First-principles data

We ran HISS on InSbSe₄ (P2/c) (remark: doubtful) and found that its calculated band gap is 0.99 eV.
We ran HSE06 on Fe₆GaCd (P4/mmm) (remark: doubtful: it relaxed to a cell whose proportions differ from the given one's by over 8%) and found that its density of states within about 0.2 eV of the Fermi level is 0.246 states/eV per atom, its spin polarisation near the Fermi level is 0.38 %, its shear modulus (Hill average) is 53.49 GPa, its Young's modulus (Hill average) is 140.4 GPa, its elastic constant C11 is 225.1 GPa and its elastic constant C12 is 31.36 GPa.
When 4H hexagonal silver (ε_[0001] = -1%, uniaxial) is calculated with PBEsol (remark: doubtful: the k-mesh, or the interpolation on it, may be too coarse), the energy relative to the unstrained cell is 0.810 meV/atom and the uniaxial stress, positive in tension is -1.648 GPa.
When Ag₃Cu (Pmmn) is calculated with MACE-MPA-0 (machine-learned potential), the shear modulus (Hill average) is 26.18 GPa, the Young's modulus (Hill average) is 71.67 GPa, the Poisson's ratio (Hill average) is 0.369, the longitudinal speed of sound in a polycrystal is 3.608 km/s, the transverse speed of sound in a polycrystal is 1.645 km/s and the elastic Debye temperature is 216.4 K.
When RbZn₄As₃ (P4/mmm) is calculated with MACE-MPA-0 (machine-learned potential), the lowest optical phonon at the zone centre (negative if imaginary) is 41.73 cm⁻¹.
When Co₂Ni₂AgAl₅ (P2/m) (under an applied pressure of 6 GPa) is calculated with r2SCAN, the volume is 12.0 Å³ per atom.
We ran r2SCAN on Pd8Sn3 (C2/m) (+3% uniaxial strain along [100]) and found that its longest distance from Pd to its first shell of neighbours is 2.947 Å and its mean transverse strain is -1.290 %.
We ran LDA on Li₂CdGeSe₂Te₂ (Fmm2) and found that its calculated smallest direct gap is 0.473 eV.
When carbon diselenide (P3̄m1) is calculated with HSE12s, the calculated band gap is 0.00 eV.
We ran r2SCAN on Ta4Pt5Pd (P4/mmm) (on the lattice of V4Pt5Pd) and found that its density of states within about 0.2 eV of the Fermi level is 0.522 states/eV per atom.
When U₄Te₃O₄ (I4/mmm) (ε_[001] = +3%, uniaxial) is calculated with MACE-MPA-0 (machine-learned potential), the volume is 20.4 Å³ per atom.
We ran MACE-MPA-0 (machine-learned potential) on Fe₄Cu₃Pt₂ (Imm2) (remark: without LO-TO splitting) and found that its highest zone-center phonon frequency is 218 cm⁻¹.